[harmonic transition-state theory on optB88-vdW//rev-vdW-DF2] elementary step SiH2Cl2* → SiH2Cl* + Cl* on the Cl-precovered (9.0 per nm²) Si-terminated CoSi2(111) surface, 1.12 nm² surface supercell (remark: the same calculation in rev-vdW-DF2 missed its lab check on clean surfaces' barriers; the surface itself rearranges; the layer rearranges into a higher form than its reference, and a lower one may exist; the barrier may be too high, as the path starts above the reactants' lowest state; may include a further rebuilding of the surface): log10 of the site-normalized backward rate constant in s⁻¹ at unit coverages, 300 °C = -6.5
[harmonic transition-state theory on optB88-vdW//rev-vdW-DF2] reaction CoCp2* + O* → Co(cyclo[CCHCHCHCH])(Cp)* + OH* on Co(0001) (remark: the same calculation in rev-vdW-DF2 missed its lab check on barriers; an adsorbate's ring lies on the surface, and has nearly left its metal): log10 of the site-normalized backward rate constant in s⁻¹ at unit coverages, 300 °C = -4.7
[harmonic transition-state theory on r²SCAN+rVV10//rev-vdW-DF2] the reaction BHBr2* → BBr2* + H* on Mo(111) (remark: the same calculation in rev-vdW-DF2 missed its lab check on barriers; only an estimate, as no saddle converged; further bonds break past the saddle): log10 of the site-normalized backward rate constant in s⁻¹ at unit coverages, 300 °C = 10.2
[harmonic transition-state theory on optB88-vdW//rev-vdW-DF2] H2* → 2 H* on Al/Co-terminated CoAl(110) at 7.7 CH3 nm⁻² precoverage, 0.91 nm² surface supercell (remark: the same calculation in rev-vdW-DF2 missed its lab check on clean surfaces' barriers): log10 of the site-normalized backward rate constant in s⁻¹ at unit coverages, 300 °C = -3.8, log10(sr) at 300 °C, with sr the reactive sticking coefficient without blocking by the layer = -12.3
[harmonic transition-state theory on r²SCAN+rVV10//rev-vdW-DF2] the reaction SiH2I2* → SiHI2* + H* on Si/Ti-terminated Ti5Si3(0001) (remark: the same calculation in rev-vdW-DF2 missed its lab check on barriers; run without spin, with rev-vdW-DF2's change with spin added; the program warned about an electronic state; the barrier may be too low, as DFT didn't follow the whole path; it probably has a faster way to split): log10 of the site-normalized backward rate constant in s⁻¹ at unit coverages, 300 °C = -3.0, common logarithm of the reaction probability per molecule striking the surface from the gas at 300 °C = 0.0
[harmonic transition-state theory on rev-vdW-DF2] reaction Me-amd* → CH3NC(CH3)NCH2* + H* on Ru(10-15) precovered with 17.7 Si per nm², 1.35 nm² cell, Me-amd: N,N'-dimethylacetamidinate (remark: this method missed its lab check on clean surfaces' barriers; an adsorbed state may be short-lived; the surface itself rearranges; the layer rearranges into a lower form than its reference; the layer is metastable; a lower path, on which other bonds change too, may exist): log10 of the site-normalized backward rate constant in s⁻¹ at unit coverages, 300 °C = -4.8
[harmonic transition-state theory on RPBE//rev-vdW-DF2] fragmentation of adsorbed AlH(CH3)2Cl into AlH(CH3)Cl and CH3 adspecies on Al-terminated NiAl(100) (remark: the path may not begin at the reactant's pose; no saddle, as the path falls straight to the products): log10 of the site-normalized backward rate constant in s⁻¹ at unit coverages, 300 °C = 6.0
[harmonic transition-state theory on r²SCAN+rVV10//rev-vdW-DF2] CH3CHCHC* → CH2CHCHC* + H* on Al/Cu-terminated θ-CuAl2(101) (remark: the same calculation in rev-vdW-DF2 missed its lab check on barriers; the surface itself rearranges): log10 of the site-normalized backward rate constant in s⁻¹ at unit coverages, 300 °C = 4.3
[harmonic transition-state theory on rev-vdW-DF2] the reaction H2O* + F* → HF* + OH* on Rh(100) (remark: this method missed its lab check on barriers; no saddle was found on the path): log10 of the site-normalized backward rate constant in s⁻¹ at unit coverages, 300 °C = 13.1
[harmonic transition-state theory on RPBE//rev-vdW-DF2] the reaction Si3H8* → SiH3SiH2SiH2* + H* on Si-terminated Mo3Si(110) precovered with 3.7 PF3 per nm², 1.35 nm² cell (remark: the layer rearranges into a higher form than its reference, and a lower one may exist): log10 of the site-normalized backward rate constant in s⁻¹ at unit coverages, 300 °C = 9.0, log10(sr) at 300 °C, with sr the reactive sticking coefficient without blocking by the layer = -12.5
[harmonic transition-state theory on RPBE//rev-vdW-DF2] surface reaction MoO2Br2* + SiI3* → MoO2Br* + SiBrI3* on the Si-terminated (10-11) surface of hexagonal MoSi2 (remark: the surface itself rearranges; close to its periodic image, so may depend on the cell's size; further bonds break past the saddle): log10 of the site-normalized backward rate constant in s⁻¹ at unit coverages, 300 °C = 4.4
[harmonic transition-state theory on r²SCAN+rVV10//rev-vdW-DF2] SiH2I2(ads) → SiH2I(ads) + I(ads) on WSi2(112) (tetragonal, Si termination, Br precoverage 6.4 nm⁻²), 1.24 nm² surface supercell (remark: the same calculation in rev-vdW-DF2 missed its lab check on clean surfaces' barriers; the surface itself rearranges; the layer rearranges into a higher form than its reference, and a lower one may exist; the layer has a lower arrangement that the search missed): log10 of the site-normalized backward rate constant in s⁻¹ at unit coverages, 300 °C = -0.9
[harmonic transition-state theory on rev-vdW-DF2] reaction Pt(MeCp)(CH3)2* → Pt(CH3)2* + (MeCp)* on Si-terminated PtSi(011) (axes b < a < c) (remark: this method missed its lab check on barriers; a pose with a barely broken bond is lower): log10 of the site-normalized backward rate constant in s⁻¹ at unit coverages, 300 °C = 3.6